Computed values

Mg₆Tl₂N [#225] | hybrid DFT (HSE06) | theoretical band gap 0.00 eV
Zr₂PtPdAl₂ [#187], in the unit cell of Zr₂PtPdGa₂ | HISS+SOC | theoretical band gap 0.00 eV
Rb3K3TeS2Se3 [R3], -1.5% uniaxial strain along [1-100] | hybrid DFT (HSE06) | theoretical band gap 1.78 eV
CoCu2 [P-62m], on the lattice of CoAl2 | hybrid DFT (HSE06) | theoretical band gap 0.00 eV
CaInAlS₄ [#63] | B3LYP | theoretical band gap 2.92 eV
Ti₃AsN₂ [#194] | HISS+SOC | theoretical band gap 0.00 eV
AgSbO₂ [#15], in the unit cell of NaSbO₂ | DD-r2SCANH | theoretical band gap 2.51 eV
V₆RhNi [#200] | hybrid DFT (HSE06) | theoretical band gap 0.00 eV
Ga2Te3 [Imm2] | HSE03 | theoretical band gap 0.78 eV [observed: Ga2Te3 (sphalerite type, F-43m): band gap = 1.1 eV]
NbTa2 [Fd-3m] | PBEsol+DMFT | theoretical band gap 0.00 eV
Rb2ZrCl6 [R-3], +2.4% biaxial strain in the (11-20) plane | HSE06+D3(BJ) | theoretical band gap 4.87 eV
Ta₂Nb₂AsN₃ [#25] | MGGAC | theoretical band gap 0.29 eV